Simulation summary

monoclinic phosphorus oxynitride (Cc) | r²SCAN shifted to the HSE06 gap | index of refraction for c-polarized light (589 nm) 1.66 | index of refraction for b-polarized light (589 nm) 1.73 | refractive index along a* (λ = 589 nm) 1.82
orthorhombic Sc$_{2}$MgN (Cmcm) | r2SCAN meta-GGA | relative change in magnetic moment per unit volumetric strain, (dM/M)/(dV/V) 4.53 | inverse volume compressibility 77.1 GPa